DFT results

formula; symmetry; theory; result; measured
Nb₂W₃S₅Se₅; Cm, No. 8; PBE+D3(BJ); "mass density 7.508 g/cm3; mean nearest-neighbor separation 2.463 angstrom; unit-cell parameter a 12.38 angstrom; b 3.282 angstrom; unit cell dimension c 14.72 angstrom; angle β between the conventional lattice vectors a and c 106.9 °"; -
wurtzite aluminium antimonide; P6₃mc, No. 186; PBE; "mass density 4.083 g/cm3; mean nearest-neighbor separation 2.696 angstrom; unit-cell parameter a 4.394 angstrom; unit cell dimension c 7.235 angstrom; mean distance between the antimony site and the 4 closest atoms 2.698 angstrom"; AlSb (zincblende, F-43m): density 4.22 g/cm³